First-principles data

Task: estimate the PET-OMat-S (machine-learned potential) result for Ti_Sc in ScIn3O6 (space group R3) (sublattice concentration 1/4).
Answer: substitution energy 1.15 eV